Crystal; Space group; Case; Functional; Remark; Result
MgZn3Se4; P-43m; Rh on Zn's site, an ordered alloy; hybrid DFT (HSE06); "less sure for a partly filled d or f shell; the host's gap may be too narrow"; "ε(1+/0) − Ev 0.39 eV; Ec − ε(1+/0) 2.25 eV; ε(0/1-) − Ev 2.07 eV; Ec − ε(0/1-) 0.57 eV"
AlGaSb2; P-4m2, #115; vanadium replacing Al, alloy with ordered site occupancies; DD-RSH-CAM; "spin-orbit coupling matters here, and is left out; less sure for a partly filled d or f shell; this method missed its lab check"; "ε(0/1-) − Ev 0.51 eV; Ec − ε(0/1-) 0.65 eV"
monoclinic HfO2; -; S–Cu complex (S_O–Cu_i), global-minimum configuration found for each charge state; hybrid DFT (HSE06); not checked against measurements; "ε(2+/1+) − Ev 2.15 eV; rate of change with pressure of ET − EV for the (+2/+1) level -23 meV/GPa; d[EC − ε(+2/+1)]/dP 23 meV/GPa"
β-Si3N4; -; Tc replacing Si, total spin moment of 1 μB in the -2 charge state and 0 μB in the -3 charge state, with a metastable structure in the -3 charge state; DFT (r2SCAN); "one charge is never the lowest (negative U); one charge would lose its carrier to a band; this method missed its lab check"; "ε(2-/3-) − Ev 4.99 eV; Ec − ε(2-/3-) 0.00 eV"
Al7BN8; Cm, #8; As in an interstitial position, alloy with ordered site occupancies; G0W0@r2SCAN + r2SCAN relaxation energies; "a lower state may be missing; the host's gap may be too narrow; not converged with the cell's size; not checked against measurements"; "ε(1+/1-) − Ev 3.66 eV; ε(1-/3-) − Ev 4.55 eV"
4H-SiC; -; S–N complex (S_C–N_i), h configuration on the C sublattice, M(q = 0) = 1 μ_B, M(q = -1) = 0 μ_B, with the q = -1 state metastable; DFT (r2SCAN); "one charge is never the lowest (negative U); one charge would lose its carrier to a band; this method missed its lab check"; "ε(0/1-) − Ev 2.69 eV; Ec − ε(0/1-) -0.08 eV"
MgO; Fm-3m; Ga on Mg's site, net spin 1 μB at charge 0 and 0 μB at charge -1; DD-r2SCAN; one charge is never the lowest (negative U); "ε(0/1-) − Ev 6.76 eV; Ec − ε(0/1-) 1.87 eV"
adatom of N on free-standing monolayer ZrNCl (β); -; -; dielectric-dependent range-separated hybrid r2SCAN; "the same atoms are lower as another defect; such values missed their lab check"; "ε(1+/0) − Ev 0.77 eV; Ec − ε(1+/0) 3.11 eV; ε(+1/0) − E_vac -7.20 eV"
ZnMgO2; Pmc21, #26; Pb replacing Zn, alloy with ordered site occupancies; r2SCAN with HSE06 band edges; "spin-orbit coupling matters here, and is left out; an unsure finite-size correction; the host's gap may be too narrow"; "ε(2+/1+) − Ev 1.35 eV; Ec − ε(2+/1+) 2.51 eV"
Si2CN4; Aea2, #41; Sn replacing C; r2SCAN with HSE06 band edges + a polaron self-interaction correction; "a charge may not be stable; the host's gap may be too narrow"; "ε(1+/0) − Ev 0.91 eV; Ec − ε(1+/0) 4.87 eV"
hexagonal La2O3; -; C replacing O, total spin moment of 0 μB in the +4 charge state and 1 μB in the +3 charge state, with a metastable structure in the +4 charge state; DFT (r2SCAN); "one charge is never the lowest (negative U); this method missed its lab check"; "ε(4+/3+) − Ev 1.92 eV; Ec − ε(4+/3+) 2.30 eV"
cubic Sc2O3; Ia-3; interstitial Au; G0W0@r2SCAN + r2SCAN relaxation energies; "a lower state may be missing; spin-orbit coupling matters here, and is left out; less sure for a partly filled d or f shell; the host's gap may be too narrow; not converged with the cell's size; not checked against measurements"; "ε(2+/1+) − Ev 1.58 eV; ε(1+/1-) − Ev 4.14 eV"